DFT results

At the DFT-r2SCAN level, BaTiSi₂O₇ (C2) shows an O 2p electron count per atom (filled states) of 5.1 and a DOS-weighted average of E − E_VBM over occupied O 2p states of -2.66 eV.
At the r²SCAN+rVV10 level, C26H24Cl2CoN4O8 (P-1) shows a N 2p electron count per atom (filled states) of 3.6, a DOS-weighted average of E − E_VBM over occupied N 2p states of -5.94 eV, a H 1s electron count per atom (filled states) of 0.6, a DOS-weighted average of E − E_VBM over occupied H 1s states of -7.22 eV, a Co 3d electron count per atom (filled states) of 7.2 and a DOS-weighted average of E − E_VBM over occupied Co 3d states of -1.77 eV.